Computed values

Q: What does HSE06 give for the Pd4Cu3In2 (100) surface (#12) (8.0 Å film) (remark: doubtful: it includes the strain energy of another functional's geometry)?
A: The surface energy is 1.4 J/m².

Q: What does PBEsol give for the Mg4ScRh5 (110) surface (#123) (8.8 Å film)?
A: The surface energy is 1.8 J/m².

Q: What does PET-MAD-S 1.6 (machine-learned potential) give for the (100) surface of Fr2MgF4 (I4/mmm) (10.5 Å film)?
A: The surface energy is 0.4 J/m².

Q: What does PET-OMat-S (machine-learned potential) give for the ordered AlP0.25As0.75 (11-20) surface (#156) (6.0 Å film)?
A: The surface energy is 0.7 J/m².

Task: estimate the r²SCAN+D3(BJ) result for the YAlCO (11-20) surface (#186) (6.9 Å film).
Answer: surface energy 1.9 J/m²

Task: estimate the PBEsol result for the Nb4ZnSnC2 (11-20) surface (#187) (4.8 Å film).
Answer: surface energy 2.4 J/m²

Q: What does PBEsol give for the ScBN2 (001) surface (#12) (9.8 Å film)?
A: The surface energy is 0.3 J/m².

Q: What does BEEF-vdW give for the Ni2AgCuIn8 (110) surface (#89) (9.3 Å film) (remark: doubtful: it includes the strain energy of another functional's geometry)?
A: The surface energy is 0.5 J/m².

Task: estimate the PBEsol result for the K2MnCl4Br2 (101) surface (#139) (22.6 Å film).
Answer: surface energy 0.1 J/m²

Task: estimate the SevenNet-0 (machine-learned potential) result for the (100) surface of BaSrBiF2 (I4mm) (6.2 Å film).
Answer: surface energy 0.3 J/m²

Task: estimate the PBEsol result for the AlB2P2As (100) surface (#5) (15.4 Å film).
Answer: surface energy 1.3 J/m²

Task: estimate the HSE06 result for the SrTe2 (100) surface (#140) (3.5 Å film).
Answer: surface energy 0.5 J/m²

Q: What does SOGGA give for the PbClBr (110) surface (#62) (3.9 Å film) (remark: doubtful: it includes the strain energy of another functional's geometry)?
A: The surface energy is 0.2 J/m².

Q: What does HSE06 give for the (001) surface of MoGe2O6 (C2/c) (7.9 Å film) (remark: doubtful: it includes the strain energy of another functional's geometry)?
A: The surface energy is 0.9 J/m².

Task: estimate the r²SCAN+SOC result for the ScZr2Au6 (100) surface (#12) (8.6 Å film) (remark: doubtful: it includes the strain energy of another functional's geometry).
Answer: surface energy 1.9 J/m²

Task: estimate the HSE06 result for the CaCoPdGe2 (100) surface (#119) (4.1 Å film) (remark: doubtful: it includes the strain energy of another functional's geometry).
Answer: surface energy 1.2 J/m²

Task: estimate the r²SCAN result for the (11-20) surface of SrLaCu2As2 (P-3m1) (6.2 Å film).
Answer: surface energy 1.1 J/m²

Task: estimate the PBEsol result for the YGe (100) surface (#62) (7.9 Å film).
Answer: surface energy 1.7 J/m²

Q: What does HSE03 give for the SrRhZn (100) surface (#129) (4.5 Å film) (remark: doubtful: it includes the strain energy of another functional's geometry)?
A: The surface energy is 0.8 J/m².

Task: estimate the PBEsol result for the β-NaFeO2-type zinc germanium nitride (010) surface (6.4 Å film).
Answer: surface energy 1.8 J/m²

Task: estimate the r²SCAN result for the (11-20) surface of SnSi3C2Ge2 (P3m1) (5.4 Å film).
Answer: surface energy 0.9 J/m²

Q: What does LDA give for the (100) surface of AcHO2 (P21/m) (13.0 Å film) (remark: doubtful: it includes the strain energy of another functional's geometry)?
A: The surface energy is 0.6 J/m².

Q: What does r²SCAN give for the (100) surface of Pt4Cu3Sn (I4/mmm) (6.0 Å film)?
A: The surface energy is 1.8 J/m².

Q: What does LDA give for the (11-20) surface of RbTlZn2Sb2 (P-3m1) (9.0 Å film) (remark: doubtful: it includes the strain energy of another functional's geometry)?
A: The surface energy is 0.5 J/m².